HSE06 on r2SCAN geometries predicts that a Zn atom (bonded to 5 O; 3.91 Å from the defect) at an O vacancy (charge 0; the missing O was bonded to 1 In and 3 Zn; nearest metals Zn at 1.7 Å, Zn at 1.9 Å, In at 2.0 Å, Zn at 2.5 Å and Ga at 3.5 Å) in InGaZnO4 with an amorphous structure (remark: such values missed their lab check; a learned potential made the glass; it may ionize in a larger cell) has a nuclear quadrupole coupling constant C_Q of ⁶⁷Zn of 23.5 MHz.